Computed values

Within r2SCAN+rVV10 with HSE06 band edges, Mg$_\text{i}$ in ordered MgBr$_{0.5}$Cl$_{1.5}$ (R$\bar{3}$m, #166) (remark: further charges may be stable) is found to have a charge-state transition level (+2/+1) referenced to the VBM of 5.03 eV, a charge-state transition level (+2/+1) under the CBM of 1.49 eV, a charge-state transition level (+1/0) referenced to the VBM of 5.76 eV and a charge-state transition level (+1/0) under the CBM of 0.76 eV.
Al$_{20}$V$_{2}$Gd (110) (Fd$\bar{3}$m, #227) (outermost layer 0.5 Al (out of 5 Al), subsurface GdVAl$_{5}$, 5 Al, 2 Al, VAl, 2 Al, 5 Al, GdVAl$_{5}$, 5 Al and 2 Al) was studied in r2SCAN, where its workfunction equals 4.20 eV.
Within r2SCAN, Mg$_{4}$CaSi$_{3}$ (102) (P4/mmm, #123) (outermost layer Mg, subsurface Si) is found to have a surface relaxation Δz of the outer Mg atoms (relative to the slab center, outward positive) of -0.20 Å.
Within r2SCAN, Ni$_{9}$BaP$_{5}$ (10$\bar{1}$0) (P6$_{3}$/mmc, #194) (outermost layer 2 P, subsurface 2 Ni) is found to have a workfunction of 3.68 eV.